DFT results

Task: estimate the RPBE result for Cl substituting for Mo at the coincidence interface of tetragonal MoSi2(110) with β-Si3N4(0001) (one solute atom per 0.53 nm², matched at 3:1 surface cells, rotated by 29.9°, Si3N4 strained by 3.1% and 2.8%) (remark: not checked against measurements; an idealized interface, with no sites tried inside the Si3N4).
Answer: E<sub>seg</sub> at the most stable segregation site, relative to a substitutional site in bulk MoSi<sub>2</sub> (negative if bound) -5.33 eV

Task: estimate the PBEsol result for B substituting for Si at the (112)[1-10] symmetric tilt grain boundary in C11b MoSi2 (one solute atom per 0.82 nm²) (remark: not checked against measurements; the solute relaxes over 1 Å off that site).
Answer: E<sub>seg</sub> at the most stable segregation site, relative to a substitutional site in bulk MoSi<sub>2</sub> (negative if bound) -1.31 eV

Q: What does RPBE give for S substituting for Mo at the coincidence interface of tetragonal MoSi2(110) with Si-terminated 3C-SiC(111) (one solute atom per 0.71 nm², with SiC strained -2% and -2.3% to fit a 4:9 surface-cell match at 0.1° rotation) (remark: not checked against measurements; an idealized interface, with no sites tried inside the SiC; the solute relaxes over 1 Å off that site)?
A: The E<sub>seg</sub> at the most stable segregation site, relative to a substitutional site in bulk MoSi<sub>2</sub> (negative if bound) is -3.66 eV.

Q: What does PBEsol give for As-for-Si substitution at the CSL interface of tetragonal MoSi<sub>2</sub>(110) and TiN(111) (Ti-terminated) (one solute atom per 0.71 nm², with TiN strained 0.9% and 0.6% to fit a 4:9 surface-cell match at 0.1° rotation) (remark: not checked against measurements; an idealized interface, with no sites tried inside the TiN)?
A: The E<sub>seg</sub> at the most stable segregation site, relative to a substitutional site in bulk MoSi<sub>2</sub> (negative if bound) is -0.45 eV.